| crystal | symmetry | system | theory | remark | result |
|---|---|---|---|---|---|
| Mn3In | P-6m2 | - | DFT-PBEsol | doubtful | average volume per atom 13.9 Å3/atom |
| Th3Si2 | P4/mbm | (101) slab, 7.3 Å film | r2SCAN+SOC | doubtful: it includes the strain energy of another functional's geometry | E_surf 1.59 J/m2 |
| Mg2ZnCd3SSe5 | P3m1 | - | PBE+D3(BJ) | doubtful: it includes the strain energy of another functional's geometry | mixing energy relative to Mg2Zn4SSe5 and Mg2Cd4SSe5 in the P3m1 structure 20.32 meV/atom |
| ordered Sn0.5Si0.5 | Pmma | (100) slab, 4.2 Å film, hydrogen-capped | DFT (LDA) | - | calculated direct band gap 1.921 eV |